First-principles data

Task: estimate the r2SCAN+rVV10 result for Bi6CdTe4 (space group P3m1).
Answer: net magnetization 0.00 μ_B/atom

Q: What does r2SCAN meta-GGA give for K$_3$Ba$_4$Mn$_{12}$Ga$_4$As$_{16}$ (space group P$\bar{3}$m1, #164)?
A: The largest site-resolved magnetic moment is 4.05 μB, the spontaneous magnetization is 0.00 T, the abs(P(E$_F$)) is 0.00 % and the energy change from FM to the most stable non-FM ordering is -218 meV per magnetic atom.

Q: What does r2SCAN+rVV10 give for the Sn$_3$SbAs$_2$ (01$\bar{1}$3) surface (space group P$\bar{3}$m1, #164)?
A: The surface formation energy is 0.60 J/m2.

Task: estimate the r2SCAN meta-GGA result for gamma-WO$_3$.
Answer: static ε$_r$ 70.5
Measurements on it find a static permittivity of 300.

Task: estimate the r2SCAN meta-GGA result for the (111) surface of SiPF7 (space group P213).
Answer: surface formation energy 0.04 J/m2

Q: What does r2SCAN with the gap of G0W0 from r2SCAN, with independent particles give for LiIn$_3$AlGeSb$_3$ (space group Cm, #8) (gap: G0W0, wavelength: 365, period: 100, width: 30, height: 150)?
A: The n$_{film}$(365 nm) is 4.08 and the film extinction coefficient at 365 nm is 2.50.

Q: What does r2SCAN meta-GGA give for SrY$_5$P$_2$S$_4$ (space group P6$_3$/mmc, #194)?
A: The net magnetization is 0.00 μ_B/atom.

Q: What does Boltzmann equation in r2SCAN give for Cu$_2$ZnSiTeSe$_3$ (space group Cm, #8)?
A: The r2SCAN BTE coherent share of κ$_{lat}$ at 300 K is 2.02 %, the ratio of the largest to the smallest principal lattice thermal conductivity at 300 K calculated with r2SCAN is 1.1, the smallest principal value of the lattice thermal conductivity tensor at 300 K calculated with the r²SCAN functional is 5.11 W m⁻¹ K⁻¹, the mean relative phonon linewidth at 300 K (r2SCAN) is 2.1 % and the direction-averaged lattice contribution to the thermal conductivity at 300 K from Boltzmann transport theory at the r2SCAN level is 5.25 W m⁻¹ K⁻¹.

Task: estimate the r2SCAN meta-GGA result for ScCuZnAsP (space group P3m1, #156).
Answer: cell volume per atom 17.1 A^3/atom

Q: What does r2SCAN meta-GGA give for the LiBaAgSiTe$_4$ (100) surface (space group I$\bar{4}$, #82)?
A: The surface formation energy is 0.27 J/m2.

Task: estimate the r2SCAN meta-GGA result for scandium magnesium aluminum germanide (Sc$_3$MgAl$_7$Ge) (space group Pmmm, #47).
Answer: net magnetization 0.00 μ_B/atom

Task: estimate the r2SCAN+U result for lithium nickel titanium oxide (Li$_2$Ni$_3$TiO$_8$) (space group P2$_1$2$_1$2$_1$, #19) (remark: without scattering by spins).
Answer: a-axis lattice thermal conductivity κ$_{lat}$ at 300 K (r2SCAN+U, phonon BTE) 9.61 W m⁻¹ K⁻¹, r2SCAN+U phonon thermal conductivity in the b direction at 300 K from the Boltzmann transport equation 8.84 W m⁻¹ K⁻¹, κ$_L$ along c at 300 K (r2SCAN+U, phonon BTE) 8.40 W m⁻¹ K⁻¹, phonon thermal conductivity κ$_{ph}$ in the direction where it is highest, from the Boltzmann equation with r2SCAN+U at 300 K 9.61 W m⁻¹ K⁻¹ and directionally averaged isotopically pure lattice thermal conductivity κ$_{lat}$ at 300 K from the Boltzmann transport equation with r²SCAN+U 9.04 W m⁻¹ K⁻¹

Task: estimate the rev-vdW-DF2 result for cadmium zinc tin arsenide (CdZnSn$_2$As$_4$) (space group I$\bar{4}$, #82).
Answer: net magnetization 0.00 μ_B/atom

Q: What does r2SCAN meta-GGA give for scandium zirconium nitride (ScZrN$_2$) (space group P4$_2$/mmc, #131)?
A: The electrical resistivity of a square nanowire 8 nm wide at 300 K (r2SCAN, with any SOC correction) is 20.6 μΩ·cm, the Drude relaxation time at 300 K (r2SCAN, with any spin-orbit correction) is 10.2 fs, the Ziman resistivity ρ$_e$-ph at T = 77 K (r²SCAN plus SOC correction, if any) is 0.62 μΩ·cm, the unscreened free-carrier plasma energy (r2SCAN meta-GGA, any SOC correction included) is 6.29 eV, the temperature coefficient of resistivity (TCR) due to electron-phonon scattering at 300 K is 0.485 % per K and the ratio of worst-direction to best-direction resistivity in r2SCAN, after any SOC correction is 1.22.

Q: What does r2SCAN meta-GGA give for yttrium scandium titanium boride (YScTi$_2$B$_8$) (space group P6/mmm, #191) (spin-orbit: if heavy)?
A: The electrical resistivity due to phonon scattering at 300 K in the direction of highest conductivity (r²SCAN plus any spin-orbit coupling correction) is 7.40 μΩ·cm, the ratio of worst-direction to best-direction resistivity in r2SCAN, after any SOC correction is 1.67, the Ziman resistivity ρ$_e$-ph at T = 77 K is 0.32 μΩ·cm, the phonon-limited TCR at 300 K (r2SCAN, including any SOC correction) is 0.532 % per K, the Drude relaxation time at 300 K (r2SCAN, with any spin-orbit correction) is 22.5 fs and the unscreened free-carrier plasma energy (r2SCAN meta-GGA, any SOC correction included) is 5.04 eV.

Q: What does r2SCAN meta-GGA give for a (01$\bar{1}$3)-oriented surface of tin bismuth antimonide (SnBi$_2$Sb$_2$) (space group P$\bar{3}$m1, #164) (remark: perhaps lowered by a distortion)?
A: The surface formation energy is 0.34 J/m2.